With vdW-DF-cx, we obtain for InScO3 in R32 an average electron effective mass of 0.34 m0.